First-principles data

amorphous HfO₂ with 6.7 OH/nm², (cyclopentadienyl)tris(dimethylamido)hafnium adsorbed on a full inhibitor layer of 1-hexyne (bound by BuCCH + OH* → C6H9* + H2O; 5.0 per nm²), surface cell area 1.19 nm²; HSE06-D3(BJ)//r2SCAN+rVV10 (remark: not checked against measurements; one patch of a glass that a learned potential made); molecular adsorption energy (negative if bound) -0.82 eV
clean Cu(111) surface, reaction Ru(tmm)(CO)3 → Ru(tmm)(CO)2* + CO* (Ru(tmm)(CO)3 = tricarbonyl(trimethylenemethane)ruthenium) at a full inhibitor layer of butyltrihydroxysilane (bound by Si(nBu)(OH)3 → SiC4H11O3* + ½ H2; 5.4 per nm²), 1.48 nm² slab cell, gas phase at 10 Pa; transition-state theory on rev-vdW-DF2//r2SCAN+rVV10 (remark: not checked against measurements; a surface atom is drawn up, over an unknown barrier; from a constrained structure, not a true saddle; its electronic state is in doubt; the final products' energy is unknown; the reference layer relaxed to a lower form; with estimated vibrations); log10 of the net rate per site in s⁻¹ at 150 °C, ignoring competing reactions -42.4; log10 of the net rate per site in s⁻¹ at 250 °C, ignoring competing reactions -34.5; log10 of the net rate per site in s⁻¹ at 350 °C, ignoring competing reactions -29.1
methylated a-SiO₂ representing SiOCH, with surface densities of 2.8 nm⁻² for Si-CH₃ and 1.4 nm⁻² for OH, reaction O-H* + Cu(dmap)2 → O-Cu(dmap)* + Hdmap (Cu(dmap)2 = bis(1-dimethylamino-2-propoxo)copper) at a full inhibitor layer of (dimethylamino)trimethylsilane (bound by SiMe3(NMe2) + H* → SiC3H9* + C2H7N; 0.7 per nm²), 1.45 nm² slab cell, gas phase at 10 Pa; transition-state theory on ωB97M-V//r2SCAN+rVV10 (remark: not checked against measurements; one patch of a glass that a learned potential made; the slab may have a lower form; with estimated vibrations); log10 of the net rate per site in s⁻¹ at 150 °C, ignoring competing reactions -2.3; log10 of the net rate per site in s⁻¹ at 250 °C, ignoring competing reactions -1.1; log10 of the net rate per site in s⁻¹ at 350 °C, ignoring competing reactions -0.3
bare Ru(0001), reaction Ru(tmm)(CO)3 → Ru(tmm)(CO)2* + CO* (Ru(tmm)(CO)3 = tricarbonyl(trimethylenemethane)ruthenium) at a full inhibitor layer of 1-hexene (bound by BuCHCH2 → C6H11* + ½ H2; 4.4 per nm²), 1.57 nm² cell; r2SCAN+rVV10 (remark: an unconfirmed saddle; the inhibitors move aside, over an unknown barrier); Bader charge on the reacting C atom in the transition state 0.54 e
bare W(110), reaction HfCl4 → HfCl3* + Cl* at a full inhibitor layer of octylphosphonic acid (bound by OctPO3H2 → PC8H18O3* + ½ H2; 5.4 per nm²), 1.48 nm² cell; rev-vdW-DF2//r2SCAN+rVV10 (remark: not checked against measurements; a higher saddle may lie on the way; from a constrained structure, not a true saddle; includes a rearrangement of the surface; the inhibitors move aside, over an unknown barrier); saddle-point energy relative to the isolated reactants 1.95 eV; reaction barrier from the adsorbed state 2.39 eV; transition-state energy difference between the inhibited and uninhibited surfaces (inhibited − uninhibited, each at its best site) 4.57 eV
a-Si₃N₄ slab terminated by NH₂ (4.3 nm⁻²) and NH (4.3 nm⁻²), reaction N-H* + HfCp(NMe2)3 → N-Hf(C5H5)(NMe2)2* + HNMe2 (HfCp(NMe2)3 = (cyclopentadienyl)tris(dimethylamido)hafnium) at a full inhibitor layer of octylphosphonic acid (bound by OctPO3H2 + NH2* → PC8H18O3* + NH3; 4.3 per nm²), 1.16 nm² slab cell, gas phase at 10 Pa; transition-state theory on HSE06-D3(BJ)//r2SCAN+rVV10 (remark: not checked against measurements; from a constrained structure, not a true saddle; its edge-sharing tetrahedra may be unusually reactive; one patch of a glass that a learned potential made; other bonds change too; the final products' energy is unknown; the slab has a lower form; with estimated vibrations); log10 of the net rate per site in s⁻¹ at 150 °C, ignoring competing reactions -173.1; log10 of the net rate per site in s⁻¹ at 250 °C, ignoring competing reactions -140.9; log10 of the net rate per site in s⁻¹ at 350 °C, ignoring competing reactions -118.9
Si0.5Ge0.5(100)-(2×1), with one Cl on each dimer atom, PH3 adsorbed, 1.22 nm² cell; r2SCAN+rVV10 (remark: not checked against measurements; one random arrangement of the alloy); molecular adsorption energy (negative if bound) -0.15 eV
bare cubic TaN(100), distorted, tetrakis(dimethylamido)hafnium adsorbed on a full inhibitor layer of 3-hexyne (bound by hexyne → C6H9* + ½ H2; 3.2 per nm²), 1.54 nm² slab cell, gas phase at 10 Pa; transition-state theory on r2SCAN+rVV10 (remark: not checked against measurements; its electronic state is in doubt; the ideal slab's distortion is peculiar to this cell; with estimated vibrations); log10(θ) at adsorption-desorption equilibrium for the intact molecule, 250 °C, reactions ignored -8.3